DFT results

Calculations on a surface Mo atom (bonded to O and 10 Mo, and to C of the adsorbate; 1.0 Å below the adsorbate-free surface's top heavy atom) beside intact adsorbed Mo(CO)6 on Mo(110), with half a layer of O in threefold hollows (2×1) (coverage 0.89 per nm²) with RPBE ΔSCF on r2SCAN+rVV10 geometries (remark: its lab check passed, but had no case like this; at best metastable, as a reacted form is lower) yield a core-level Mo 3d5/2 binding energy (from the Fermi level, calibrated to one measured line) of 227.98 eV and a core-level Mo 3d5/2 binding-energy shift (relative to the substrate's own line) of 0.08 eV.